a 6-atom Pd cluster on α-cristobalite SiO2(101) with 4.9 F per nm², lowest form found, unreacted with the surface
functional: HSE06+D3(BJ)//r²SCAN+rVV10
remark: the same calculation in r2SCAN+rVV10 missed its lab check
energy released per atom on forming the adsorbed cluster from free gas-phase atoms (positive if exothermic): 1.72 eV